Simulation summary

According to PET-OMat-S (machine-learned potential), Zr₂TaTiSi₈ (zirconium tantalum titanium silicide) [C222, No. 21] has a B_0 of 136 GPa.
At the PET-OMat-S (machine-learned potential) level, ordered AlP₀.₅As₀.₅ [Cm, No. 8] shows a B_0 of 74 GPa.
At the PBEsol level, ScInN2 [R-3m] shows a B_0 of 201 GPa.
According to SevenNet-0 (machine-learned potential), Zn₂SnGeO₆ [R3, No. 146] has a B_0 of 146 GPa.
At the r2SCAN level, Zr₃TeS₂ [R32, No. 155] shows a B_0 of 122 GPa.
According to MACE-MPA-0 (machine-learned potential), RbKLa₂Mg₄O₈ [I4/mmm, No. 139] has a B_0 of 61 GPa.
According to PET-OMAD-S (machine-learned potential), GeSn3Si2N8 [Pm] has a B_0 of 147 GPa.
According to PET-MAD-S 1.6 (machine-learned potential), LaSeBr [Pnma, No. 62] has a B_0 of 44 GPa.
According to PET-OMAD-S (machine-learned potential), Pd12Zr2GeSi3 [P-6] has a B_0 of 182 GPa.
At the PET-MAD-S 1.6 (machine-learned potential) level, intermetallic LuYOsAg [F4̄3m, No. 216] shows a B_0 of 96 GPa.
According to EAM (force field), intermetallic TiMoCo [Ima2, No. 46] has a B_0 of 183 GPa.
According to PET-OMAD-S (machine-learned potential), TiPdSi₂ (titanium palladium silicide) [Pmn2₁, No. 31] has a B_0 of 157 GPa.
At the SevenNet-0 (machine-learned potential) level, Ca₂CrWO₈ (calcium chromium tungsten oxide) [I4̄m2, No. 119] shows a B_0 of 61 GPa.
According to PET-OMat-S+D3(BJ) (machine-learned potential), AlIn₂Ga₉N₁₂ (aluminum indium gallium nitride) [P31m, No. 157] has a B_0 of 168 GPa.
According to MACE-MPA-0 (machine-learned potential), FeCoB₂ (iron cobalt boride) [Pmn2₁, No. 31] has a B_0 of 261 GPa.
At the PBEsol level, Mo₈MnCoPt₂Ni₄ [I4/mmm, No. 139] shows a B_0 of 275 GPa.
At the PET-OMAD-S+D3(BJ) (machine-learned potential) level, In3GaTeSe3 [Cm] shows a B_0 of 34 GPa.
At the SevenNet-l3i5 (machine-learned potential) level, Na₄SiGeS₆ [Cm, No. 8] shows a B_0 of 25 GPa.
At the PBE level, ordered Cs₀.₂₅K₀.₇₅Cl [R3̄m, No. 166] shows a B_0 of 16 GPa.
At the LDA level, WMo₂CrN₄ (tungsten molybdenum chromium nitride) [P3̄m1, No. 164] shows a B_0 of 406 GPa.
According to PET-OMAD-S (machine-learned potential), Al3GaSb2As2 [Cmm2] has a B_0 of 57 GPa.
At the PET-OMat-S (machine-learned potential) level, CaF2-type NiSi₂ shows a B_0 of 142 GPa.
At the PET-OMAD-S (machine-learned potential) level, rock-salt LuS [Fm-3m] shows a B_0 of 117 GPa.
At the PBEsol level, YGaO₃ (yttrium gallium oxide) [R32, No. 155] shows a B_0 of 173 GPa.
According to PET-OMAD-S (machine-learned potential), Zn₂BVAs₄ [I4̄, No. 82] (remark: doubtful: the cell is unstable against strain in DFT) has a B_0 of 80 GPa.
At the PBEsol+D3 level, SiSeS [I2₁2₁2₁, No. 24] (remark: doubtful: it relaxed to a cell whose proportions differ from the given one's by over 8%) shows a B_0 of 31 GPa.
At the PET-OMAD-S (machine-learned potential) level, Al₂In₆Sb₇As [Cm, No. 8] shows a B_0 of 45 GPa.
According to PBE+D3(BJ), NaBa₂O₆Cl [Fm3̄m, No. 225] has a B_0 of 96 GPa.
At the LDA level, WMoN2 [P3m1] shows a B_0 of 412 GPa.
At the SevenNet-0 (machine-learned potential) level, CdTaVO₆ (cadmium tantalum vanadium oxide) [Cm, No. 8] shows a B_0 of 99 GPa.
According to PET-OMat-S (machine-learned potential), WCrP₂ (tungsten chromium phosphide) [P3m1, No. 156] has a B_0 of 198 GPa.
According to PBE, ordered Sn₀.₂₅Si₀.₂₅Ge₀.₅ [Cm, No. 8] has a B_0 of 57 GPa.